Computed values

According to r2SCAN with a full core hole, an O atom (neighbours Zn at 1.90 Å (which has 4 O), Zn at 2.04 Å (4 O), In at 2.11 Å (6 O), In at 2.21 Å (6 O)) in indium zinc oxide (amorphous, 1 In per 1 Zn) (undefected host, quenched structure no. 1, broadening width 1 eV, energies corrected to reproduce the experimental peak in ZnO) (remark: not checked against measurements; a learned potential made the glass) has a maximum cross-section σ_max of the 1st of 2 O K-edge absorption peaks of 0.80 Mb and a σ_abs at O K-edge peak 2 of 2 of 0.94 Mb. At the PBE0-D3(BJ)/SMD//B3LYP-D4 with no outer waters level, the reaction [Au(H2O)4]³⁺ + Br⁻ ⇌ [AuBr(H2O)3]²⁺ + H2O in aqueous solution (remark: the same calculation in ωB97M-V/SMD missed its lab check; the method's mean absolute error on like measurements is 8.8 log units) shows a log10 of the stability constant at 25 °C of 28.2. According to DD-r2SCAN, the Ge-vacancy pair (Ge_Al–V_Al) in wurtzite AlN (energetically preferred configuration in each charge state) (remark: not checked against measurements) has a defect relaxation volume in charge state -2 at EF = E_VBM of 5.6 Å3, a relaxation volume of the defect with charge -2, electron chemical potential at the CBM of -8.5 Å3, a dE_f/dε_∥ ((001) biaxial strain, tension positive, charge state -2, EF = E_VBM) of -386 meV/%, a lowest slope of formation energy vs. tensile strain among defect orientations, uniaxial stress along [100], charge -2, Fermi level at the valence band maximum of -139 meV/% and a maximum strain derivative of the defect formation energy over orientations, uniaxial tension along [100], charge state -2, Fermi level at the VBM of -137 meV/%. According to B2GP-PLYP-D3(BJ)//ωB97X-D3(BJ), the gas-phase dissociative ionization e⁻ + Mg(NH2)(NEtMe) → Mg(NEtMe)⁺ (rearranged) + NH2 + 2 e⁻ (remark: not checked against measurements) has a thermodynamic threshold energy at 0 K of 10.20 eV. At the r²SCAN level, P on Ga's site in beta-Ga2O3 in C2/m (charge +2, at a 4-fold site of Ga, Cs symmetry, local vibrational mode: the 3rd highest of 4) (remark: its lab check passed, but had no case like this) shows a harmonic isotopic shift on replacing ¹⁶O with ¹⁸O at a site 1.55 Å from the defect's P of -12.8 cm⁻¹. At the HSE06 ΔSCF level, a Si atom (bonded to 4 O at 1.61 to 1.64 Å; 2.0 Å into the amorphous SiO2 from the interface) in a stack of SiO2-covered Si(001) (remark: atoms' shifts narrowly missed their lab check; one small model of the interface; the frozen core made Si's shifts 12% too large in test molecules; includes this model's interface dipole) shows a Si 2p core-level shift with respect to the mean binding energy in the silicon interior of 4.25 eV. At the HSE06-D3(BJ)//r2SCAN+rVV10 level, the reaction Zn(OCH3)* + Cl* + CH3OH(g) → Zn(OCH3)2* + HCl(g) at a top Zn atom (originally bonded to 4 Cl) on δ-ZnCl2(100) (1.82 nm² cell) (remark: not checked against measurements) shows a reaction energy of the ligand's uptake of 0.67 eV. At the LAK ΔSCF on r2SCAN geometries level, an O atom (neighbours Ga at 1.85 Å (which has 5 O), Zn at 1.97 Å (4 O), Zn at 2.02 Å (4 O), In at 2.25 Å (4 O); 2.87 Å from the defect) at an O vacancy (charge 0; the missing O was bonded to 2 In and 1 Ga; nearest metals In at 1.5 Å, In at 1.6 Å, Ga at 2.9 Å, Ga at 3.1 Å and In at 3.4 Å) in amorphous indium gallium zinc oxide with an atomic ratio of In:Ga:Zn = 3:1:2 (remark: not checked against measurements; a learned potential made the glass; it may ionize in a larger cell; includes a lasting rearrangement of the glass) shows an O 1s core-level shift (CLS) from the mean O binding energy in the pristine film of -0.17 eV. At the harmonic transition-state theory on rev-vdW-DF2 level, the reaction CH3CH2OH* → CH3CH2O* + H* on W(110) (remark: this method missed its lab check on barriers) shows a log10 of the forward rate constant in s⁻¹ at 200 °C of 10.9, a log10 of the forward rate constant in s⁻¹ at 300 °C of 11.2, a log10 of the forward rate constant in s⁻¹ at 400 °C of 11.4, a log10 of the reverse reaction rate per site in s⁻¹ at unit coverages and 300 °C of -2.2 and a base-10 logarithm of the reactive sticking coefficient at 300 °C of 0.0. According to r2SCAN with HSE06 band edges, Sb on the Zn site (Sb_Zn) in inverse spinel SnZn2O4 in P4_122 (4c Wyckoff site, 4-fold coordinated by oxygen at 1.99 Å on average, optimal growth conditions for incorporation, antimony and zinc chemical potentials of 0 and -0.92 eV relative to the pure elements) (remark: not checked against measurements) has a defect formation energy ΔHD,q (q = +2, EF = EV) of -3.05 eV and a defect formation energy ΔHD,q (q = +1, EF = EV) of -1.29 eV. At the r2SCAN on r2SCAN+rVV10 geometries level, one CO2 molecule in organosilicate glass (SiCOH) with CH3/Si = 1 (Si22C22O33H66 model) (remark: not checked against measurements; the glass is a bond-switching model; in some cells a lower path may be missing, or one of the path's saddles is unconfirmed, so the barrier may be too low, or the gas only turns or shifts at the saddle) shows a median Ea for permeation (highest transition state on the easiest route through the glass vs. the free gas, n = 5 cells) of 0.31 eV and a median of ETS − E_min for diffusion over 5 cells (TS: highest point of the easiest path through the glass, min: lowest-energy site) of 0.42 eV. At the r2SCAN+rVV10//rev-vdW-DF2 level, atomic H adsorbed on Mo(110) precovered with 15.2 O per nm² (1.12 nm² cell) (remark: the same calculation in rev-vdW-DF2 missed its lab check on clean surfaces; the surface itself rearranges) shows a formation energy referenced to gas-phase H2 of 0.15 eV and a ΔΔE_ads vs. clean surface (positive = weaker binding) of 0.96 eV. According to rev-vdW-DF2, the reaction Rh(acac)(CO)2* → Rh(CO)2* + acac* on Rh(111) precovered with 10.2 H per nm² (1.57 nm² cell, acac: acetylacetonate) (remark: the barrier may be too high, as the path starts above the reactants' lowest state) has a Rh-O bond length in the transition state (breaking bond) of 3.03 Å, a ν_imag of the transition state (magnitude, slab frozen) of 52 cm⁻¹, a total net Bader charge of the adsorbed species in the TS geometry of -0.72 e and a zero-point energy contribution to the forward activation barrier of -0.07 eV. According to RPBE ΔSCF on r2SCAN+rVV10 geometries, a surface O atom (bonded to H and 2 Ru; donating an H bond to O; 0.5 Å above the adsorbate-free surface's top heavy atom) beside reacted MeSO3H (split into CH3O3S (on Ru) and H (on O)) on Ru(0001) slab with an ordered (2×2) overlayer of O adatoms in threefold hcp positions (¼ monolayer) (surface coverage 0.99 nm⁻²) (remark: its lab check passed, but had no case like this; other products may be lower) has an O 1s binding energy (referenced to the Fermi level, calibrated to one measured line) of 530.68 eV. At the CCSD(T)//ωB97X-D3(BJ) level, the formation of the TaH3⁺/H⁻ ion pair in electron collisions with free TaH4 molecules (remark: not checked against measurements) shows a thermodynamic threshold energy at 0 K of 10.04 eV. At the HSE level, the Al-N pair (Al_Si–N_O) in α-quartz SiO2 in P3_221 (0 charge state, S = 1, near-C1 symmetry) shows a total net spin on aluminum atoms of 0.00 electrons, a total net spin on nitrogen atoms of 1.80 electrons, a total net spin on oxygen atoms of 0.19 electrons and a total net spin on silicon atoms of 0.01 electrons. According to HSE, V_O with NH added, near the amorphous Al2O3/amorphous InGaZnO4 interface (z = 2.0 Å into amorphous Al2O3, with z = 0 at interface 1) (remark: one site in one model) has a total spin magnetization in charge state +2 of 0.00 Bohr magnetons. At the r2SCAN with semicore states level, an O atom (bonded to 2 Ga and 1 Zn at 1.81 to 1.97 Å) in amorphous indium gallium zinc oxide with an atomic ratio of In:Ga:Zn = 1:3:6 (defect-free, melt-quenched sample 1) (remark: such values missed their lab check; a learned potential made the glass) shows an electric quadrupole coupling constant C_Q of the O-17 nucleus of 5.82 MHz. At the HSE level, H_i defect in amorphous In-Ga-Zn oxide, cation ratio In:Ga:Zn = 3:1:1 (remark: a learned potential made the glass; not checked against measurements; some of its traps are shallow in r2SCAN, and may ionise in a larger cell) shows a site-to-site spread (1σ) in the energy of an OH group next to two trapped electrons, referenced to the hydride, for charge state -1 of 0.37 eV. At the PBE0-D3(BJ) level, gaseous PtCl3 shows a shortest Pt–Cl bond distance between the central atom and a ligand of 2.155 Å, a largest Pt-Cl separation between central Pt and a ligand Cl of 2.189 Å, an IAO net atomic charge on the central platinum atom of 0.79 e and a Bader charge of the central Pt atom of 0.81 e. At the transition-state theory on rev-vdW-DF2//r2SCAN+rVV10 level, the reaction O-H* + Ru(EtCp)2 → O-Ru(EtCp)* + EtCpH (Ru(EtCp)2 = bis(ethylcyclopentadienyl)ruthenium) on amorphous InGaZnO4 with 6.9 OH per nm² (1.16 nm² cell, gas at 10 Pa) (remark: this method missed its lab check on sticking probabilities; crowded by its periodic images; one patch of a glass that a learned potential made; the slab has a lower form) shows an Ea(from adsorbed state, 250 °C) in the Arrhenius rate law of 1.73 eV and a log k (base 10, k in s⁻¹) for the surface reaction from the adsorbed state at 250 °C of -4.4. At the LAK level, hexagonal Ga2Ca in P6_3/mmc (r2SCAN-relaxed structure) shows an areal ballistic conductance for transport normal to the (0001) plane of 0.0634 ×10¹⁵ S/m², an areal ballistic conductance for transport normal to the (10-10) plane of 0.101 ×10¹⁵ S/m², an areal ballistic conductance for transport normal to the (11-20) plane of 0.102 ×10¹⁵ S/m² and an areal ballistic conductance for transport normal to the (10-11) plane of 0.0943 ×10¹⁵ S/m². At the HSE level, wurtzite Al0.75Sc0.25N with Be on 6.25% of the cation sites and compensating vacancies on 2.08% of the N sites (stress-free, one quasi-random Al33Sc12Be3N47 cell, single domain) (remark: the same calculation in r2SCAN+rVV10 missed its lab check) shows a d33 of 14.0 pm/V, a d31 of -5.3 pm/V, a d15 of -2.5 pm/V and a thin-film piezoelectric coefficient d33,f along c, substrate-clamped of 8.76 pm/V. According to ωB97M-V/SMD//B3LYP-D4 with 12 explicit outer waters, C2H4O2S in an aqueous medium (singlet, protonated at carboxyl O and thiol S; ligand, in any protonation state: thioglycolate) has a mean total intrinsic atomic orbital (IAO) charge of the outer-shell waters of 0.00 e. At the LAK + a wind-force scattering model level, the jump of one host Ir atom into a neighboring Ir vacancy in IrAl in Pm-3m (2.99 Å jump with fractional vector 1, 0, 0) (remark: the same calculation in r2SCAN missed its lab check; the calculated sign isn't robust; its sign is often wrong in transition metals) shows a wind effective valence times resistivity, K, with the current parallel to the atomic jump (negative sign for a wind force along the electron flow) of 59 μΩ-cm. According to ωB97M-V without VV10//ωB97X-D3(BJ), gaseous PdI (name: palladium monoiodide) (remark: not checked against measurements) has a mean static electronic polarisability of 9.87 Å3. At the r²SCAN level, La on the Pb site (La_Pb) in rhombohedral ordered PbZr0.5Ti0.5O3 in R3m (Wyckoff 3a site, 9-fold coordinated by O, mean neighbour distance 2.77 Å) shows a shortest La–O separation, defect charge +1 of 2.51 Å and a displacement of La from the lattice site in charge state +1 of 0.09 Å. According to r2SCAN+rVV10, the antipolar Pbca phase of Hf0.5Zr0.5O2 with Ca substituted on 3.12% of the cation sites and 1.56% of the O sites vacant for charge compensation (on a (111) polar-phase template at -2% epitaxial strain, in its own energetically favored orientation, one Zr16Hf15CaO63 quasirandom configuration) has a CN_eff(O) of 3.4 and a mean bond length around O of 2.126 Å. According to DD-PBE0 + transition-state theory with r2SCAN prefactors, oxygen vacancy in amorphous Ga–Zn–O (Ga:Zn = 2:1) (structure 8, 168 atoms per cell) (remark: a learned potential made the glass; not checked against measurements; corrected for the glass's own relaxation) has a defect diffusivity at 100 °C in charge state +2, as log10(D in cm²/s) of -21.9, a defect diffusivity at 200 °C in charge state +2, as log10(D in cm²/s) of -17.7, a defect diffusivity at 300 °C in charge state +2, as log10(D in cm²/s) of -15.0 and a defect diffusivity at 400 °C in charge state +2, as log10(D in cm²/s) of -13.2. At the r2SCAN ΔSCF level, an O atom (neighbours In at 2.07 Å (which has 5 O), In at 2.23 Å (5 O), In at 2.23 Å (5 O), In at 2.45 Å (6 O); 2.59 Å from the defect) at interstitial H (charge -1; as H on metal; nearest metals In at 1.8 Å, In at 1.9 Å, In at 2.8 Å, In at 2.9 Å and In at 3.5 Å) in a-In2O3 (remark: not checked against measurements; a learned potential made the glass; usually not the lowest form at this charge; without the cell's charged background, about 0.2 eV higher per unit of positive charge) shows an O 1s core-level shift (CLS) from the mean O binding energy in the pristine film of -0.37 eV. According to PBEsol on r2SCAN+rVV10 geometries, an orthorhombic (Pca2_1) Hf0.5Zr0.5O2(001) ferroelectric capacitor with Ti-terminated TiC(111) electrodes at zero bias (ordered alloy, 8 cation layers thick, TiC (NaCl structure) strained to the film's in-plane lattice, single-domain state, abrupt interfaces, polarization zero at cubic fluorite) (remark: the same calculation in HSE06 missed its lab check; the film became distorted at an interface) has an EC − EF at the interface that the polarisation points away from of 0.62 eV, an electron Schottky barrier height with polarization pointing toward the interface of 0.42 eV, an EF − EV at the interface that the polarisation points away from of 3.39 eV and a hole Schottky barrier height with polarization pointing toward the interface of 3.60 eV. At the RPBE level, interstitial N in Pt in Fm-3m (in the lowest form on its migration path) (remark: the same calculation in PBEsol missed its lab check) shows a principal value of the isotropic elastic dipole tensor, P (positive = expansive) of 16.8 eV.